Relaxed structures from a DFT study of interstitial Pd at the 90° Shockley partial in Si (Fd-3m)

They can include metastable forms and reference structures, such as a clean host or a free molecule. Learned potentials proposed many of the starting structures, and made any amorphous part.

The defect in the dipole's cell (PdSi576), relaxed in r2SCAN:
577
Lattice="18.8433 -18.9121 -0.0004 21.0148 18.9121 -0.0003 0 0 15.3992" pbc="T T T"
Si 16.476 -12.978 0.028
Si 23.088 -12.995 0.04
Si 18.687 -12.196 0.028
Si 25.26 -12.162 0.036
Si 11.937 -9.835 0.017
Si 7.472 -6.651 0.04
Si 9.702 -5.782 0.038
Si 30.762 3.41 0.017
Si 30.737 5.819 0.018
Si 32.968 6.681 0.027
Si 26.264 9.041 0.002
Si 28.496 9.864 0.019
Si 15.164 12.176 0.013
Si 21.751 12.205 0.027
Si 17.343 12.996 0.018
Si 23.966 12.993 0.038
Si 21.013 -16.155 0.085
Si 16.586 -15.337 0.059
Si 9.69 -3.368 0.061
Si 31.808 -2.917 0.062
Si 5.062 -2.751 0.096
Si 38.006 -0.392 0.119
Si 35.783 0.422 0.133
Si 35.398 2.774 0.054
Si 8.652 2.896 0.125
Si 4.346 3.564 0.092
Si 17.247 15.346 0.056
Si 23.867 15.353 0.075
Si 19.425 16.156 0.067
Si 4.736 -0.395 0.247
Si 2.479 0.398 0.169
Si 31.434 -0.628 0.374
Si 9.089 0.618 0.529
Si 29.238 -0.607 1.345
Si 11.357 0.63 1.426
Si 15.74 -0.391 1.696
Si 26.426 -3.564 1.84
Si 13.143 -3.467 1.822
Si 19.895 -3.54 1.841
Si 28.648 -2.852 1.769
Si 15.442 -2.736 1.823
Si 22.136 -2.747 1.845
Si 18.002 0.397 1.77
Si 18.293 2.745 1.825
Si 11.779 2.911 1.784
Si 20.534 3.545 1.845
Si 13.992 3.602 1.805
Si 14.054 5.942 1.842
Si 15.347 -12.187 1.947
Si 15.307 -9.82 1.918
Si 21.95 -9.846 1.918
Si 28.522 -9.799 1.866
Si 10.823 -9.01 1.944
Si 17.535 -9.046 1.912
Si 24.147 -9.039 1.91
Si 30.725 -6.761 1.859
Si 17.559 -6.684 1.875
Si 24.164 -6.694 1.879
Si 10.827 -6.61 1.95
Si 32.913 -5.971 1.946
Si 19.79 -5.901 1.874
Si 26.37 -5.909 1.858
Si 13.084 -5.845 1.874
Si 22.531 -0.408 1.856
Si 24.879 0.345 1.895
Si 25.059 2.709 1.89
Si 32.032 2.723 1.946
Si 27.365 3.439 1.858
Si 27.379 5.836 1.895
Si 20.639 5.904 1.873
Si 16.26 6.71 1.866
Si 22.875 6.688 1.888
Si 29.623 6.653 1.938
Si 9.69 6.798 1.86
Si 16.277 9.056 1.9
Si 22.903 9.053 1.916
Si 29.617 9.05 1.941
Si 11.899 9.829 1.864
Si 25.135 9.838 1.925
Si 18.477 9.853 1.91
Si 18.437 12.207 1.944
Si 17.707 -16.141 1.998
Si 19.903 -15.35 2.003
Si 13.127 -12.98 1.953
Si 19.794 -12.994 1.961
Si 21.991 -12.2 1.959
Si 6.315 -5.887 1.972
Si 32.853 -3.641 2.003
Si 6.241 -3.515 2.01
Si 34.994 -2.763 1.983
Si 8.461 -2.648 2.022
Si 5.442 2.766 2.029
Si 34.24 3.565 1.968
Si 7.571 3.658 2.037
Si 7.512 5.989 1.967
Si 25.106 12.211 1.957
Si 20.636 12.999 1.956
Si 20.531 15.356 1.994
Si 22.729 16.148 2.008
Si 1.413 -0.402 2.091
Si 34.771 -0.397 2.066
Si 32.573 0.4 2.104
Si 39.022 0.409 2.073
Si 5.804 0.419 2.198
Si 8.084 -0.312 2.387
Si 12.373 -0.302 3.42
Si 29.27 0.396 3.48
Si 14.666 0.41 3.596
Si 29.621 -3.675 3.727
Si 12.021 -2.643 3.74
Si 19.077 -0.4 3.695
Si 21.334 0.401 3.715
Si 28.647 2.69 3.735
Si 15.001 2.753 3.721
Si 10.777 3.759 3.734
Si 18.63 -9.852 3.843
Si 25.228 -9.826 3.84
Si 20.841 -9.074 3.839
Si 14.19 -9.02 3.84
Si 27.426 -9.046 3.791
Si 20.851 -6.723 3.805
Si 27.423 -6.724 3.782
Si 14.204 -6.647 3.804
Si 29.633 -5.997 3.773
Si 16.455 -5.891 3.796
Si 23.059 -5.948 3.804
Si 23.115 -3.61 3.779
Si 16.546 -3.531 3.754
Si 25.322 -2.89 3.791
Si 18.805 -2.75 3.76
Si 21.624 2.751 3.764
Si 17.225 3.541 3.75
Si 23.895 3.529 3.775
Si 17.327 5.899 3.786
Si 23.987 5.895 3.805
Si 10.783 6.064 3.773
Si 12.999 6.749 3.771
Si 19.544 6.696 3.8
Si 26.243 6.661 3.806
Si 26.264 9.046 3.843
Si 12.997 9.071 3.787
Si 19.572 9.055 3.831
Si 15.193 9.847 3.83
Si 21.789 9.844 3.843
Si 21.013 -16.154 3.938
Si 16.57 -15.346 3.916
Si 16.463 -12.987 3.882
Si 23.088 -12.995 3.89
Si 18.675 -12.209 3.881
Si 25.261 -12.16 3.885
Si 11.956 -9.804 3.868
Si 7.474 -6.654 3.891
Si 9.704 -5.784 3.889
Si 9.692 -3.369 3.912
Si 5.064 -2.751 3.947
Si 31.741 -2.778 3.887
Si 35.375 2.773 3.92
Si 30.87 3.521 3.867
Si 4.346 3.565 3.943
Si 30.792 5.893 3.865
Si 33.008 6.728 3.877
Si 28.498 9.86 3.87
Si 15.156 12.183 3.87
Si 21.752 12.206 3.876
Si 17.334 13.003 3.872
Si 23.968 12.992 3.886
Si 17.236 15.356 3.911
Si 23.868 15.353 3.926
Si 19.415 16.161 3.926
Si 25.67 -0.594 3.968
Si 31.488 -0.414 3.982
Si 37.951 -0.391 4.009
Si 2.484 0.4 4.024
Si 35.696 0.412 4.045
Si 8.652 2.896 3.974
Si 4.74 -0.395 4.099
Si 9.092 0.618 4.378
Si 27.849 -0.657 5.002
Si 11.36 0.63 5.275
Si 15.741 -0.393 5.547
Si 28.484 -2.877 5.579
Si 18.003 0.395 5.618
Si 11.78 2.911 5.633
Si 27.331 3.418 5.639
Si 28.519 -9.797 5.715
Si 24.116 -6.751 5.735
Si 30.718 -6.765 5.697
Si 17.548 -6.692 5.729
Si 26.322 -6.031 5.724
Si 19.776 -5.912 5.728
Si 13.082 -5.849 5.725
Si 26.342 -3.728 5.706
Si 19.865 -3.554 5.699
Si 13.143 -3.469 5.673
Si 22.091 -2.76 5.702
Si 15.442 -2.738 5.674
Si 22.29 -0.404 5.681
Si 24.499 0.39 5.708
Si 18.291 2.744 5.672
Si 24.99 2.713 5.687
Si 20.531 3.543 5.689
Si 13.994 3.601 5.654
Si 27.363 5.82 5.707
Si 14.055 5.94 5.69
Si 20.639 5.903 5.72
Si 16.261 6.707 5.714
Si 22.875 6.689 5.731
Si 9.69 6.799 5.709
Si 16.279 9.052 5.746
Si 11.897 9.826 5.708
Si 13.119 -12.976 5.813
Si 19.784 -13.005 5.813
Si 15.341 -12.19 5.805
Si 21.98 -12.219 5.811
Si 21.929 -9.872 5.771
Si 15.302 -9.824 5.772
Si 17.529 -9.052 5.766
Si 24.122 -9.08 5.765
Si 10.818 -9.018 5.797
Si 10.825 -6.615 5.803
Si 6.317 -5.888 5.821
Si 32.885 -5.927 5.779
Si 32.801 -3.578 5.823
Si 34.964 -2.768 5.84
Si 32.016 2.746 5.831
Si 34.23 3.573 5.84
Si 7.512 5.99 5.817
Si 29.613 6.634 5.785
Si 29.613 9.038 5.795
Si 22.903 9.054 5.763
Si 25.135 9.838 5.77
Si 18.477 9.854 5.758
Si 18.436 12.209 5.792
Si 25.107 12.211 5.805
Si 20.636 12.999 5.805
Si 20.53 15.355 5.844
Si 17.699 -16.146 5.852
Si 19.895 -15.358 5.855
Si 6.243 -3.516 5.859
Si 8.463 -2.649 5.872
Si 1.413 -0.404 5.94
Si 39.02 0.407 5.927
Si 5.444 2.766 5.879
Si 7.573 3.658 5.887
Si 22.728 16.147 5.857
Si 34.58 -0.428 5.963
Si 5.808 0.419 6.048
Si 32.323 0.412 6.026
Pd 30.012 -0.211 6.106
Si 8.088 -0.311 6.237
Si 12.375 -0.302 7.27
Si 27.818 0.328 7.322
Si 14.668 0.409 7.449
Si 29.572 -3.688 7.538
Si 27.412 -6.762 7.647
Si 29.606 -6.007 7.593
Si 16.441 -5.904 7.65
Si 23.155 -3.56 7.628
Si 16.532 -3.541 7.611
Si 18.788 -2.757 7.621
Si 25.368 -2.782 7.605
Si 12.021 -2.643 7.59
Si 19.033 -0.403 7.575
Si 25.579 -0.42 7.588
Si 21.268 0.407 7.61
Si 28.371 2.642 7.603
Si 15.001 2.753 7.571
Si 21.611 2.752 7.615
Si 17.226 3.539 7.6
Si 23.885 3.533 7.615
Si 10.78 3.759 7.584
Si 17.328 5.896 7.634
Si 10.784 6.064 7.622
Si 13.001 6.749 7.619
Si 19.545 6.695 7.648
Si 26.243 6.652 7.642
Si 12.997 9.071 7.631
Si 16.462 -12.989 7.736
Si 23.085 -13.002 7.742
Si 18.675 -12.207 7.733
Si 25.257 -12.17 7.738
Si 11.928 -9.845 7.721
Si 18.633 -9.848 7.696
Si 25.221 -9.84 7.694
Si 20.845 -9.063 7.691
Si 27.422 -9.074 7.654
Si 14.167 -9.046 7.693
Si 7.473 -6.656 7.741
Si 14.189 -6.666 7.657
Si 20.861 -6.706 7.659
Si 23.071 -5.914 7.655
Si 9.703 -5.785 7.739
Si 30.724 3.378 7.725
Si 30.717 5.796 7.725
Si 23.982 5.897 7.652
Si 32.951 6.669 7.732
Si 26.263 9.039 7.685
Si 19.573 9.055 7.678
Si 21.789 9.843 7.691
Si 15.191 9.855 7.666
Si 28.496 9.858 7.719
Si 15.148 12.196 7.695
Si 21.753 12.204 7.724
Si 17.331 13.004 7.719
Si 23.968 12.992 7.734
Si 21.012 -16.159 7.788
Si 16.566 -15.349 7.772
Si 9.693 -3.37 7.762
Si 31.723 -2.87 7.789
Si 5.065 -2.752 7.795
Si 37.921 -0.397 7.838
Si 35.369 2.767 7.774
Si 8.655 2.896 7.824
Si 4.344 3.56 7.794
Si 17.228 15.356 7.761
Si 23.869 15.352 7.774
Si 19.408 16.159 7.77
Si 4.741 -0.396 7.947
Si 2.484 0.397 7.872
Si 35.648 0.4 7.871
Si 31.165 -0.623 8.175
Si 9.098 0.618 8.228
Si 28.931 -0.64 9.141
Si 11.366 0.631 9.127
Si 15.726 -0.392 9.41
Si 30.714 -6.762 9.528
Si 19.875 -3.55 9.549
Si 26.383 -3.619 9.533
Si 13.139 -3.471 9.526
Si 28.583 -2.918 9.482
Si 15.436 -2.739 9.53
Si 22.348 -0.397 9.524
Si 17.98 0.398 9.492
Si 24.588 0.4 9.528
Si 18.288 2.745 9.527
Si 11.783 2.912 9.484
Si 20.528 3.547 9.544
Si 27.264 3.49 9.534
Si 13.998 3.601 9.505
Si 14.057 5.941 9.54
Si 11.895 9.828 9.549
Si 21.941 -9.857 9.62
Si 15.292 -9.838 9.621
Si 28.522 -9.811 9.572
Si 17.522 -9.058 9.616
Si 24.135 -9.055 9.614
Si 10.813 -9.022 9.648
Si 17.547 -6.695 9.58
Si 24.143 -6.716 9.581
Si 26.344 -5.951 9.559
Si 32.901 -5.979 9.636
Si 13.079 -5.852 9.577
Si 19.777 -5.909 9.579
Si 22.105 -2.749 9.552
Si 24.964 2.742 9.551
Si 20.637 5.905 9.572
Si 27.338 5.866 9.581
Si 29.598 6.631 9.641
Si 16.263 6.708 9.56
Si 22.873 6.69 9.582
Si 9.692 6.789 9.563
Si 29.61 9.035 9.646
Si 16.278 9.055 9.586
Si 22.902 9.053 9.612
Si 18.478 9.85 9.607
Si 25.135 9.835 9.617
Si 18.436 12.205 9.638
Si 17.703 -16.146 9.7
Si 19.899 -15.355 9.704
Si 13.095 -13.012 9.66
Si 19.79 -13 9.663
Si 15.322 -12.208 9.652
Si 21.986 -12.208 9.66
Si 10.822 -6.618 9.653
Si 6.316 -5.888 9.67
Si 32.832 -3.651 9.686
Si 6.243 -3.517 9.707
Si 34.963 -2.757 9.688
Si 8.463 -2.649 9.721
Si 31.954 2.68 9.679
Si 5.445 2.763 9.728
Si 34.183 3.529 9.683
Si 7.573 3.656 9.736
Si 7.513 5.986 9.668
Si 25.107 12.208 9.652
Si 20.636 12.995 9.652
Si 20.53 15.353 9.688
Si 22.728 16.144 9.704
Si 1.404 -0.408 9.781
Si 34.578 -0.409 9.819
Si 39.005 0.403 9.758
Si 5.814 0.418 9.894
Si 32.284 0.336 9.959
Si 8.091 -0.312 10.084
Si 12.374 -0.301 11.128
Si 27.992 0.313 11.144
Si 14.667 0.411 11.313
Si 29.635 -3.747 11.414
Si 12.019 -2.643 11.442
Si 19.063 -0.4 11.424
Si 25.719 -0.408 11.388
Si 28.394 2.652 11.438
Si 15.004 2.755 11.426
Si 10.779 3.756 11.436
Si 18.637 -9.844 11.544
Si 25.226 -9.832 11.541
Si 20.851 -9.054 11.54
Si 27.421 -9.056 11.496
Si 14.168 -9.046 11.542
Si 14.192 -6.665 11.506
Si 20.875 -6.696 11.506
Si 27.417 -6.737 11.482
Si 29.634 -6.051 11.46
Si 16.444 -5.901 11.5
Si 23.088 -5.897 11.502
Si 16.539 -3.538 11.461
Si 23.183 -3.541 11.474
Si 18.798 -2.752 11.471
Si 25.402 -2.754 11.456
Si 21.312 0.406 11.456
Si 21.61 2.756 11.473
Si 17.23 3.542 11.457
Si 23.873 3.544 11.483
Si 17.329 5.9 11.486
Si 23.975 5.906 11.51
Si 10.785 6.06 11.476
Si 19.549 6.692 11.504
Si 26.228 6.679 11.511
Si 12.999 6.751 11.466
Si 12.996 9.074 11.478
Si 19.574 9.051 11.53
Si 26.256 9.057 11.545
Si 15.198 9.833 11.519
Si 21.792 9.837 11.545
Si 21.018 -16.156 11.633
Si 16.563 -15.349 11.613
Si 16.462 -12.989 11.581
Si 23.089 -12.997 11.59
Si 18.676 -12.204 11.58
Si 25.26 -12.164 11.586
Si 11.93 -9.846 11.57
Si 7.472 -6.654 11.591
Si 9.701 -5.784 11.589
Si 9.691 -3.369 11.612
Si 31.765 -2.884 11.624
Si 5.064 -2.753 11.643
Si 35.366 2.76 11.614
Si 30.73 3.384 11.58
Si 4.349 3.564 11.641
Si 30.721 5.8 11.575
Si 32.953 6.668 11.58
Si 28.494 9.861 11.57
Si 15.163 12.163 11.551
Si 21.754 12.199 11.574
Si 17.336 13.001 11.565
Si 23.97 12.985 11.584
Si 23.87 15.347 11.621
Si 17.235 15.354 11.602
Si 19.415 16.157 11.617
Si 37.94 -0.397 11.687
Si 2.491 0.399 11.706
Si 35.677 0.399 11.718
Si 8.652 2.895 11.674
Si 4.744 -0.397 11.789
Si 31.32 -0.599 11.976
Si 9.09 0.618 12.08
Si 29.07 -0.611 12.959
Si 11.355 0.63 12.978
Si 28.647 -2.892 13.321
Si 15.751 -0.392 13.264
Si 11.78 2.91 13.335
Si 28.52 -9.798 13.418
Si 30.731 -6.782 13.398
Si 17.556 -6.689 13.428
Si 24.162 -6.697 13.427
Si 19.788 -5.901 13.427
Si 26.368 -5.928 13.405
Si 13.081 -5.849 13.425
Si 26.434 -3.591 13.376
Si 13.143 -3.469 13.375
Si 19.892 -3.542 13.396
Si 15.442 -2.736 13.379
Si 22.128 -2.739 13.397
Si 22.423 -0.391 13.364
Si 18.02 0.395 13.351
Si 24.688 0.398 13.352
Si 18.298 2.745 13.384
Si 24.989 2.744 13.4
Si 20.541 3.539 13.411
Si 27.287 3.488 13.375
Si 13.992 3.606 13.355
Si 14.053 5.946 13.39
Si 20.641 5.9 13.431
Si 27.348 5.866 13.426
Si 16.262 6.707 13.415
Si 22.879 6.68 13.45
Si 9.689 6.797 13.411
Si 16.28 9.051 13.446
Si 11.901 9.814 13.408
Si 17.713 -16.141 13.54
Si 19.906 -15.348 13.548
Si 13.104 -13.007 13.506
Si 19.796 -12.993 13.509
Si 15.33 -12.203 13.5
Si 21.992 -12.2 13.507
Si 15.298 -9.833 13.469
Si 21.95 -9.846 13.468
Si 17.529 -9.052 13.464
Si 10.816 -9.018 13.495
Si 24.145 -9.041 13.461
Si 10.824 -6.615 13.501
Si 32.917 -5.991 13.481
Si 6.314 -5.887 13.52
Si 32.865 -3.665 13.523
Si 34.991 -2.763 13.538
Si 31.979 2.67 13.526
Si 34.199 3.534 13.528
Si 7.512 5.988 13.517
Si 29.604 6.64 13.489
Si 22.903 9.048 13.472
Si 29.612 9.042 13.494
Si 25.134 9.836 13.48
Si 18.479 9.85 13.456
Si 18.438 12.204 13.486
Si 25.105 12.209 13.509
Si 20.639 12.995 13.501
Si 20.534 15.351 13.536
Si 6.24 -3.515 13.558
Si 8.46 -2.648 13.572
Si 1.429 -0.405 13.62
Si 39.048 0.412 13.59
Si 5.443 2.765 13.578
Si 7.572 3.657 13.586
Si 22.732 16.144 13.551
Si 34.647 -0.41 13.675
Si 5.803 0.417 13.746
Si 32.372 0.326 13.809
Si 8.082 -0.312 13.936
Si 12.37 -0.302 14.971
Si 28.101 0.333 14.971
Si 14.661 0.413 15.15
Si 25.817 -0.406 15.239
Si 27.422 -9.048 15.346
Si 27.422 -6.727 15.335
Si 29.638 -6.04 15.314
Si 16.45 -5.896 15.346
Si 23.1 -5.888 15.349
Si 29.652 -3.732 15.272
Si 16.546 -3.534 15.307
Si 23.203 -3.532 15.319
Si 18.808 -2.749 15.316
Si 25.429 -2.744 15.297
Si 12.018 -2.642 15.29
Si 19.122 -0.402 15.282
Si 21.407 0.389 15.326
Si 21.645 2.744 15.335
Si 28.437 2.67 15.278
Si 14.999 2.756 15.272
Si 17.224 3.544 15.304
Si 10.777 3.759 15.284
Si 17.326 5.901 15.338
Si 10.784 6.063 15.323
Si 12.999 6.751 15.322
Si 12.998 9.073 15.339
Si 18.646 -9.836 15.392
Si 25.228 -9.828 15.39
Si 14.175 -9.038 15.389
Si 20.859 -9.047 15.388
Si 14.197 -6.659 15.353
Si 20.885 -6.689 15.354
Si 23.921 3.507 15.36
Si 23.996 5.88 15.373
Si 19.544 6.697 15.352
Si 26.249 6.653 15.374
Si 19.571 9.056 15.381
Si 15.197 9.842 15.375
Si 21.788 9.844 15.395
